First-principles data

ZnMnF4 (No. 9); r2SCAN+U; distance to the next valence band of its spin 0.38 eV